Calculations on trigonal Hg3Mg5S7Se (space group P3m1, no. 156) (-1% isotropic strain within the (0001) plane) with DFT-LDA yield an electron band mass of 0.14 mₑ.

Calculations on demicheleite-(Br) (BiSBr) (+2.4% isotropic strain within the (010) plane) with r2SCAN+D3(BJ) yield an electron band mass of 0.43 mₑ.